DFT results

* magnesium acetylide (MgC₂) (space group P4₂/mnm, tetragonal), (110) slab, 8.3-Å-thick slab: r2SCAN+rVV10 E_vac − E_VBM 6.55 eV
* ZrTiTa₂N₄ (space group Pmm2, orthorhombic), -1% biaxial strain in the (001) plane, indexed on the ordered cell: DFT (PBEsol) a 2.962 Å, b-axis lattice constant 5.356 Å, c lattice constant 5.236 Å
* Zr₂TaSiC₄ (space group P3m1, trigonal): DFT (PBEsol) DOS near EF (about ±0.4 eV) 0.316 states/eV per atom
* Ge₁₀SiC (space group Cm, monoclinic), neutral vacancy on the germanium sublattice (V_Ge) (site 8 of 10), 36-site supercell: GFN1-xTB (tight binding) DOS near EF (about ±0.4 eV) 0.217 states/eV per atom
* Hf₂NiAl₃ (space group P6₃/mmc, hexagonal): TASK DOS near EF (about ±0.4 eV) 0.689 states/eV per atom
* TiMnSb (space group P6₃/mmc, hexagonal), (112̄0) slab, 6.7-Å-thick slab: DFT-LDA (remark: doubtful) net magnetization 0.87 μ_B/atom
* In₃Se (space group R3̄m, rhombohedral), (101̄0) slab, 6.8-Å-thick slab: r2SCAN+D3(BJ) (remark: doubtful: it includes the strain energy of another functional's geometry) specific surface energy 0.45 J m-2
* CdZn2STe2 (space group P3m1), (11-20) surface, 8.5 Å film: DFT-LDA conduction band minimum below the vacuum level 4.17 eV
* Mg₄Zn₃ (space group P6₃/m, hexagonal): HSE06 hybrid DFT (remark: doubtful: it includes the strain energy of another functional's geometry) ΔHf -0.03 eV atom⁻¹
* Sc₄TiMnNi₆ (space group P3̄m1, trigonal): SCAN+rVV10 mean atomic volume 14.2 Å³/atom
* Pt2PdIn4, (10-11) film, about 7 Å thick (on the ordered crystal's own axes): TM theoretical bandgap energy 0.00 eV
* Sr₈S₂Te₅Se (space group Immm, orthorhombic): DFT (PBEsol) electron band mass 0.34 mₑ